[PBEsol] P21/c monoclinic phase of HfO2 with Al dopants on 6.25% of cation sites and W co-dopants on 3.12%, stress-free, one quasi-random Hf29Al2WO64 cell (remark: not checked against measurements): ΔE relative to the polar Pca2_1 phase = -56.1 meV per formula unit
[r2SCAN+rVV10] antipolar orthorhombic (Pbca) ZrO2 with Tm on 12.5% of the cation sites and compensating vacancies on 3.12% of the O sites, stress-free, one quasi-random Zr28Tm4O62 cell (remark: not checked against measurements): ΔE relative to the polar Pca2_1 phase = -10.4 meV per formula unit
[PBEsol] tetragonal (P42/nmc) HfO2 with Y on 12.5% of the cation sites and compensating vacancies on 3.12% of the O sites, with the dopants filling adjacent cation planes in turn, normal to the polar phase's b axis, stress-free, Hf28Y4O62 cell (remark: the same calculation in r2SCAN+rVV10 missed its lab check; the tetragonal cell is distorted, and is tetragonal only on average): ΔE relative to the polar Pca2_1 phase = -3.5 meV per formula unit
[r2SCAN+rVV10] antipolar orthorhombic (Pbca) HfO2 with Se on 3.12% of the anion sites, stress-free, Hf32O62Se2 cell (remark: not checked against measurements): ΔE relative to the polar Pca2_1 phase = -23.3 meV per formula unit